Simulation summary

BaCo6Ga12 (R-3m) was studied in r²SCAN, where its theoretical E_g equals 0.00 eV. Within r²SCAN, Fe2Pt9Ga (P4/mmm) is found to have a largest on-site spin moment (sphere-integrated) of 3.62 Bohr magnetons. Y2AgSi2 (P4/mbm) was studied in r²SCAN, where its real part of the dielectric function at 633 nm equals 6.5 and its imaginary part of the relative permittivity at 633 nm equals 13. SrZnNi2F8 (Cmmm) was studied in r2SCAN+U, where its largest on-site spin moment (sphere-integrated) equals 1.75 Bohr magnetons. RbSrBrCl2 (P4/mbm) was studied in r2SCAN+rVV10, where its electric field gradient (EFG) V_zz at chlorine nuclei equals -2.43 ×10²¹ V/m², its η_Q(Cl) equals 0.58, its Cl quadrupolar coupling constant C_Q (absolute value) equals 4.80 MHz and its maximum chlorine nuclear quadrupole resonance (NQR) frequency equals 2.53 MHz. Within r²SCAN, Zr4AlC2 (Cmcm) is found to have a (ρλ)_max (worst transport axis) of 29.4 ×10⁻¹⁶ Ω m². Na2BrF8 (C2/m) was studied in r²SCAN, where its n-type DOS effective mass equals 20 mₑ, its effective conduction band density of states (300 K) equals 2.2e+21 per cm³, its splitting between the lowest CB and the next like-spin CB equals 1.64 eV, its energy of the opposite-spin conduction band minimum above the CBM equals 1.64 eV, its m_h* equals 21 mₑ and its hole density-of-states effective mass equals 18 mₑ. Within r²SCAN, Zr3Al5 (I4/mmm) is found to have a formation energy per atom of -0.50 eV/atom. Within r2SCAN+U, TlCu2F4 (C2/c) is found to have a net spin moment of 0.00 μ_B/atom. SrAgGa (Pnma) was studied in r²SCAN, where its Ag 4d orbital occupancy per atom equals 9.8, its DOS-weighted average of E − E_F over occupied Ag 4d states equals -5.02 eV, its Ga 4s orbital occupancy per atom equals 1.6, its DOS-weighted average of E − E_F over occupied Ga 4s states equals -6.01 eV, its Ga 4p orbital occupancy per atom equals 2.8 and its DOS-weighted average of E − E_F over occupied Ga 4p states equals -1.69 eV. Zr3Ni2RuGa3 (P-62m) was studied in r²SCAN, where its electric field gradient (EFG) V_zz at gallium nuclei equals 4.81 ×10²¹ V/m², its η_Q(Ga) equals 0.43, its Ga quadrupolar coupling constant C_Q (absolute value) equals 19.9 MHz and its maximum gallium nuclear quadrupole resonance (NQR) frequency equals 10.2 MHz. Within r2SCAN+U shifted to the HSE06 gap, NbVO4 (Cmm2) is found to have a theoretical absorption onset energy minus bandgap of 0.76 eV, a direct optical absorption onset E_onset at 10 μm⁻¹ of 2.75 eV, a 589 nm absorption coefficient due to k-conserving transitions of 0.00 per μm and a theoretical maximum power conversion efficiency of a 0.5 μm thick solar cell from direct absorption of 6.3 %. Within r²SCAN, Ta6NiGa2 (P-62m) is found to have a V/N of 16.5 Å3/atom. Within r²SCAN, MnIrSi (P-62m) is found to have a density of states at the Fermi level with spin-orbit coupling of 0.26 per eV per atom and a cohesive energy with SOC of 5.42 eV/atom. Within r2SCAN+rVV10 shifted to the HSE06 gap, Li3PuCl7 (Cm) is found to have an index of refraction at 589 nm along a principal axis tilted 28° from a of 1.89, a refractive index for 589 nm light polarised parallel to the b-axis of 1.94 and an index of refraction at 589 nm for light polarized 21° from the c-axis of 1.96. MoNi3Zn2 (P4/mmm) was studied in r²SCAN, where its bare conduction-electron plasma energy E_p equals 5.21 eV, its lowest principal unscreened plasma frequency equals 4.86 eV, its first (lowest) plasmon energy equals 13.43 eV, its plasmonic figure of merit −ε′/ε″ at 633 nm equals 0.29, its total solar absorptance of an opaque surface equals 36 % and its daylight transmission at 10 nm thickness equals 22 %.